* α-SnO in P4/nmm, F on O's site next to N on O's site, charge 0, atom: Sn with 1 N at 2.16 Å, 2 O at 2.17 to 2.29 Å and 1 F at 2.44 Å, 2.2 Å from the defect: PBEsol ΔSCF on r²SCAN geometries (remark: such values missed their lab check, which had only other elements) Sn 3d core-electron binding energy shift (ΔCEBE) relative to the pristine lattice -0.16 eV
* wurtzite GaN in P63mc, Cd on Ga's site next to Sn on Ga's site, charge 0, atom: Sn with 4 N at 2.01 to 2.05 Å, part of the defect: HSE06 ΔSCF on r²SCAN geometries (remark: such values missed their lab check, which had only other elements) Sn 3d BE shift referenced to the tin-on-gallium defect with charge +1 -0.50 eV